[HSE] anatase titanium dioxide (I41/amd, no. 141), hydrogen at an interstitial site complexed with nitrogen on the oxygen site (H_i–N_O), charge +1, spin 1/2, about Cs symmetry, nucleus: Ti with 5 O at 1.87 to 1.99 Å and 1 N at 2.07 Å, 2.07 Å from the atom with the most spin, mean of 2 alike (remark: this charge is never the stable one): ⁴⁷Ti hyperfine matrix eigenvalue with the smallest absolute value = 2.69 MHz, principal value of A(⁴⁷Ti) with the second-largest magnitude = 3.08 MHz, ⁴⁷Ti principal hyperfine coupling constant (largest in magnitude) = 3.50 MHz, core-polarization contribution to the ⁴⁷Ti isotropic hyperfine coupling = -1.44 MHz
[HSE] monoclinic ZrO2 (P21/c), Ti on Zr's site, charge +1, spin 1/2, about C1 symmetry, nucleus: Ti with 7 O at 1.86 to 2.29 Å, part of the defect, 2.07 Å from the atom with the most spin (remark: transition-metal guests' couplings missed their lab check; a lower, rearranged state exists; much of the isotropic part may be the PAW potential's error; the orbital term is left out, and may be large): ⁴⁷Ti hyperfine matrix eigenvalue with the smallest absolute value = 2.74 MHz, principal value of A(⁴⁷Ti) with the second-largest magnitude = 3.41 MHz, ⁴⁷Ti principal hyperfine coupling constant (largest in magnitude) = 3.61 MHz, core-polarization contribution to the ⁴⁷Ti isotropic hyperfine coupling = -1.76 MHz
[HSE] wurtzite GaN (P63mc), Ti on Ga's site, charge 0, spin 1/2, about Cs symmetry, nucleus: Ti with 4 N at 1.99 to 2.04 Å, part of the defect and with the most spin (remark: transition-metal guests' couplings missed their lab check; much of the isotropic part may be the PAW potential's error; the orbital term is left out, and may be large): ⁴⁷Ti hyperfine matrix eigenvalue with the smallest absolute value = 19.7 MHz, principal value of A(⁴⁷Ti) with the second-largest magnitude = 19.8 MHz, ⁴⁷Ti principal hyperfine coupling constant (largest in magnitude) = 68.7 MHz, core-polarization contribution to the ⁴⁷Ti isotropic hyperfine coupling = 56.9 MHz
[HSE] 4H-silicon carbide, vacant carbon site complexed with titanium on the silicon site (Va_C–Ti_Si), 4H polytype, charge +1, spin 1/2, on the hexagonal site of C and the quasi-cubic site of Si, about Cs symmetry, nucleus: Ti with 3 C at 2.00 to 2.13 Å, part of the defect and with the most spin (remark: transition-metal guests' couplings missed their lab check; much of the isotropic part may be the PAW potential's error; the orbital term is left out, and may be large): ⁴⁷Ti hyperfine matrix eigenvalue with the smallest absolute value = 2.75 MHz, principal value of A(⁴⁷Ti) with the second-largest magnitude = -3.80 MHz, ⁴⁷Ti principal hyperfine coupling constant (largest in magnitude) = 20.4 MHz, core-polarization contribution to the ⁴⁷Ti isotropic hyperfine coupling = 21.3 MHz